Calculated properties

ScNiCu (I4mm), Pt substituting for Cu, 1 in 9 by DFT (PBEsol) -> N(E) within ~0.4 eV of EF 0.708 states/eV per atom
Sr3Au9Ag2 (C2/m) by DFT (r2SCAN) -> a 14.51 Å, cell length b 9.918 Å, c-axis lattice parameter 4.586 Å
HgZn4Se2Te3 (R3m), (11-20) slab, slab thickness = 4.2 Å by DFT (r2SCAN) -> surface energy 0.19 J/m2
V6MoFe (Pm-3) by HISS -> N(E) within ~0.4 eV of EF 0.782 states/eV per atom
Zr5Ru6Al (C2/m), Hf atom occupying a Zr lattice site (HfZr) (site 3 of 3), 1 of 10 replaced by DFT (PBEsol) -> N(E) within ~0.4 eV of EF 0.295 states/eV per atom
TiW7 (P4/mmm), neutral W vacancy (site 4 of 4), 32-atom cell by DFT (r2SCAN) -> N(E) within ~0.4 eV of EF 0.540 states/eV per atom
CoNi5 (P4/mmm), (101) slab, slab thickness = 4.8 Å by DFT (PBEsol) -> E_vac − EF 4.74 eV
Ga8Se5S3 (P3m1) by r²SCAN+D3(BJ) -> calculated largest Eg near the Fermi energy 1.542 eV, calculated energy separation between the highest filled and lowest empty states 1.542 eV
La2Zn6Ge3 (P-62m), (10-10) slab, slab thickness = 6.6 Å by r²SCAN+SOC (remark: doubtful: it includes the strain energy of another functional's geometry) -> surface energy 1.05 J/m2
Pb3Sn3SSe5 (P3m1), neutral Sn vacancy (site 2 of 3), 36-atom cell, from the pure elements by DFT (r2SCAN) -> E_f 0.86 eV
LaY2Sc2 (P4/mbm), (101) slab, slab thickness = 11.5 Å by vdW-DF3-opt1 -> E_vac − EF 3.19 eV
Pd2Au3In8 (Cmmm), (100) slab, slab thickness = 9.2 Å by hybrid DFT (HSE06) -> N(E) within ~0.2 eV of EF 0.359 states/eV per atom